optB88-vdW predicts that C2H6Zn in P2_1/c, no. 14 has a calculated smallest direct gap of 4.422 eV. PBEsol predicts that BiGaSeO6 in P312, no. 149 (cell parameters taken from BiGaTeO6) (remark: doubtful: two programs disagree under PBEsol) has a calculated smallest direct gap of 1.486 eV. HSE06+D3 gives Ga5Al3Te3Se5 in P3m1, no. 156 (under 0.5 GPa pressure) a calculated smallest direct gap of 1.335 eV and a hole mass (harmonic mean over directions) of 0.294 m_e. PBEsol predicts that LiHgSeH in R-3m has a calculated smallest direct gap of 0.776 eV. HSE12s predicts that CN in Pnnm, no. 58 (under 8 GPa pressure) has a calculated smallest direct gap of 6.513 eV and a hole mass (harmonic mean over directions) of 0.613 m_e. HSE06 gives Ga2Al5P4As3 in R3m, no. 160 (+1.5% biaxial strain in (10-10), no Poisson relaxation) a calculated smallest direct gap of 2.358 eV, an energy relative to the unstrained cell of 5.833 meV/atom and a mean in-plane stress, positive in tension of 2.881 GPa. HSE06 predicts that MgCd3Se4 in C2/m, no. 12 (uniaxial [100] strain of +1%) has a calculated smallest direct gap of 0.884 eV, an energy relative to the unstrained cell of 0.530 meV/atom and a uniaxial stress, positive in tension of 0.870 GPa. HSE06+D3(BJ) gives KrF3 in P2_1/c, no. 14 (under 0.5 GPa pressure) a calculated smallest direct gap of 4.938 eV. HSE06 gives SrPdBr6 in R-3, no. 148 a calculated smallest direct gap of 1.936 eV, a shear modulus (Hill average) of 8.25 GPa, a Young's modulus (Hill average) of 21.73 GPa, an elastic constant C11 of 29.30 GPa, an elastic constant C12 of 11.11 GPa and an elastic constant C13 of 15.59 GPa. HSE06 predicts that In4GaB2P7 in Imm2, no. 44 has a calculated smallest direct gap of 0.979 eV and a median energy of the optical transitions of 5.043 eV. TASK gives HgSnSeTe in P3m1 (remark: doubtful: the gap is so narrow that the bands may be crossed or inverted) a calculated smallest direct gap of 0.132 eV. HSE06 predicts that KGaGeO4 in I-4, no. 82 (uniaxial [110] strain of -2%) has a calculated smallest direct gap of 3.871 eV.